DFT results

## rhombohedral KSbS2 in R-3m, rhombohedral
LDA results
remark: doubtful
direction-averaged hole mass m_h (harmonic mean): 1.312 m0